We ran AM05 on rhombohedral Cl1 Li1 P1 Y1 [R3m] (under biaxial strain of +2.25% in the (0001) plane) and found that its directional harmonic mean hole mass ⟨1/m_h*⟩⁻¹ is 2.334 mₑ.